formula  space group  system  theory  result
Sr3FeNb2O9  P-1, triclinic  -  HSE06 hybrid DFT  magnitude of the largest Fe magnetic moment within atomic spheres 3.43 μ_B
Sr8P5Cl  I-4, tetragonal  -  r2SCAN+rVV10  distance between the nearest strontium and phosphorus atoms 2.98 angstrom; distance between the nearest strontium and chlorine atoms 3.14 angstrom
La12InGa5  Immm  -  r2SCAN meta-GGA  La 5d electron count per atom (filled states) 2.1; occupied La 5d band center relative to the Fermi level -1.14 eV; La 4f electron count per atom (filled states) 0.1; occupied La 4f band center relative to the Fermi level -0.74 eV; In 5s electron count per atom (filled states) 1.3; occupied In 5s band center relative to the Fermi level -5.12 eV
GeV4Se8  I-4m2  -  r2SCAN meta-GGA  occupied Se 4p band center relative to the Fermi level -3.29 eV
Y4Fe4In  C2/m, monoclinic  -  r2SCAN meta-GGA  DOS(E_F) 0.75 per eV per atom
Sr12Ga6Al  Im-3  -  r2SCAN meta-GGA  Ga 4s electron count per atom (filled states) 1.5; occupied Ga 4s band center relative to the Fermi level -5.72 eV; Ga 4p electron count per atom (filled states) 2.9; occupied Ga 4p band center relative to the Fermi level -1.18 eV; Al 3p electron count per atom (filled states) 3.6; occupied Al 3p band center relative to the Fermi level -0.48 eV
Y3SbSe2  Immm  121Sb Mössbauer spectrum  r2SCAN+rVV10  antimony isomer shift referenced to InSb 1.75 mm/s; e²qQ for Sb -0.63 mm/s; EFG V_zz (Sb) 1.43 ×10²¹ V/m²; η_Q(Sb) 0.02
Ca2BiPdO6  P21/c  -  r2SCAN meta-GGA  average volume per atom 12.8 Å3/atom
Y6MgSn2S14  P3, trigonal  -  r2SCAN meta-GGA  Pugh's ratio B/G 1.99; speed of sound (longitudinal) 5.12 km s⁻¹; shear wave velocity 2.81 km s⁻¹; mean sound speed 3.13 km s⁻¹; characteristic Debye temperature Θ 332 K; amorphous limit of the lattice thermal conductivity 0.76 W m⁻¹ K⁻¹
Sr2Pt4In3Ga  P-4m2  -  r2SCAN meta-GGA  calculated energy gap 0.00 eV
Sr4CuAu3  Pmm2  -  r2SCAN meta-GGA  average QTAIM atomic volume of Sr 21.8 Å3; average QTAIM atomic volume of Cu 31.5 Å3; average QTAIM atomic volume of Au 38.3 Å3
Sc2Mg3Co2  Cmmm, orthorhombic  -  r2SCAN meta-GGA  bulk resistivity times mean free path along the axis where the product is largest 168 ×10⁻¹⁶ Ω m²